Simulation summary

Compound & Symmetry & Method & Result \\
\hline
C36H12F4N4 & P-1 & r2SCAN+rVV10 & electron effective mass along a 0.89 m0; conduction-band effective mass at 3° from the normal to the (001) plane 17 m0 \\
SrCaMnTiO6 & P21 & r2SCAN+U & c-axis electron effective mass 0.38 m0; electron effective mass along a 0.74 m0; electron effective mass along [010] 0.74 m0 \\
GeSi2As3 & C2/m & r2SCAN+rVV10 & conduction-band effective mass at 20° from the normal to the (001) plane 0.24 m0; electron effective mass along [010] 0.37 m0; electron effective mass me* at 6° to [10−1] 1.5 m0 \\
Ca(N3)2·2H2O & P21/c & r2SCAN+rVV10 & electron effective mass at 4° from the a axis 3.7 m0; conduction-band effective mass at 4° from the normal to the (001) plane 8.2 m0; electron effective mass along [010] 10 m0 \\
C28H22Cl4O4 & P-1 & r2SCAN+rVV10 & electron effective mass at 5° from the a axis 0.65 m0; me* at 9° from c 3.3 m0 \\
BaVF6 & P-1 & r2SCAN+U & electron effective mass me* at 15° to [10−1] 7.2 m0; electron effective mass me* at 13° to [111] 9.2 m0; electron effective mass me* at 19° to [1−10] 14 m0 \\
AgAsS2 & R-3 & r2SCAN & electron effective mass in the ab plane 2.6 m0; c-axis electron effective mass 0.93 m0 \\
LiTlPbF4 & P21/m & r2SCAN & electron effective mass along [010] 0.78 m0; me* at 12° from c 1.1 m0; conduction-band effective mass 12° off the bc-plane normal 1.8 m0 \\
CdIrTeO6 & P-31c & r2SCAN & electron effective mass in the ab plane 2.0 m0; c-axis electron effective mass 6.8 m0 \\
TmCrCl6 & C2 & r2SCAN+U+rVV10 & electron effective mass me* at 6° to [101] 2.1 m0; electron effective mass along [010] 7.6 m0; electron effective mass me* at 5° to [10−1] 33 m0 \\
Bi3B5O12 & Pnma & r2SCAN+rVV10 & electron effective mass along [010] 0.61 m0; electron effective mass along a 1.1 m0 \\
KAuSe2 & P4/mbm & r2SCAN+rVV10 & electron effective mass in the ab plane 3.4 m0; c-axis electron effective mass 0.27 m0 \\
C8H6N4OS & P-1 & r2SCAN+rVV10 & effective electron mass along a direction 11° from [010] 2.8 m0; electron effective mass at 25° from the a axis 4.8 m0; electron effective mass me* at 10° to [1−11] 12 m0 \\
FeSb3(PO4)6 & R3 & r2SCAN+U & electron effective mass in the ab plane 17 m0; c-axis electron effective mass 21 m0 \\
V(C4O4)(OH)·3H2O & P-1 & r2SCAN+U+rVV10 & electron effective mass me* at 12° to [10−1] 49 m0 \\
K2ZnNp3O12 & C2/m & r2SCAN & electron effective mass along [010] 21 m0 \\
K3Np2O5F2 & I4/mmm & r2SCAN & electron effective mass in the ab plane 4.5 m0 \\
Lu2GeI2 & R-3m & r2SCAN+rVV10 & electron effective mass in the ab plane 0.24 m0; c-axis electron effective mass 9.7 m0 \\
osmium oxytetrafluoride & P21/c & r2SCAN+rVV10 & electron effective mass at 3° from the a axis 2.7 m0; electron effective mass along [010] 33 m0; conduction-band effective mass at 3° from the normal to the (001) plane 47 m0 \\
LiBaAcO3 & Cmcm & r2SCAN & electron effective mass along a 0.44 m0; electron effective mass along [010] 0.69 m0; c-axis electron effective mass 0.93 m0 \\
Bi5O7F & P-1 & r2SCAN+rVV10 & electron effective mass me* at 29° to [11−1] 0.86 m0; electron effective mass me* at 35° to [1−11] 0.97 m0; electron effective mass me* at 4° to [1−1−1] 1.6 m0 \\
Ba3MoO6 & R-3 & r2SCAN & electron effective mass in the ab plane 1.4 m0; c-axis electron effective mass 1.8 m0 \\
GaAm2SbO7 & Imma & r2SCAN & electron effective mass along [010] 3.0 m0; electron effective mass along a 3.8 m0; c-axis electron effective mass 5.3 m0 \\
LiTlCdTe2 & C2/m & r2SCAN+rVV10 & electron effective mass along [010] 0.17 m0; conduction-band effective mass 7° off the bc-plane normal 0.52 m0; me* at 7° from c 1.1 m0 \\